ωB97M-V//r2SCAN+rVV10 gives tetrakis(ethylmethylamido)hafnium adsorbed on a full inhibitor layer of butylphosphonic acid (bound by BuPO3H2 + OH* → PC4H10O3* + H2O; 3.4 per nm²), less one molecule per cell, on a-SiO2 (4.1 OH/nm²) (1.45 nm² cell) (remark: not checked against measurements; one patch of a glass that a learned potential made; the slab has a lower form) a molecular adsorption energy, E(surface + molecule) − E(surface) − E(molecule) of -1.87 eV. RPBE//r2SCAN+rVV10 gives bis(dimethylamino)dimethylsilane adsorbed on bare Mo(110) (1.12 nm² cell) (remark: not checked against measurements; crowded by its periodic images) a molecular adsorption energy, E(surface + molecule) − E(surface) − E(molecule) of 0.84 eV.